[RPBE//rev-vdW-DF2] CH3 adsorbed on Ru(0001) precovered with 1.3 (Cp) per nm², 1.59 nm² cell (remark: the same calculation in rev-vdW-DF2 missed its lab check on clean surfaces; the clean surface's cell may differ in width): coverage-induced change in adsorption energy from the clean surface (positive if weaker) = 0.12 eV